| formula | symmetry | functional | D_calc [g/cc] | E_compound − E_competing phases [meV per atom] | atomisation energy per atom [eV per atom] |
|---|---|---|---|---|---|
| Cs2KP (cesium potassium phosphide) | Pmmn | r2SCAN+rVV10 | 3.71 | 71 | 1.80 |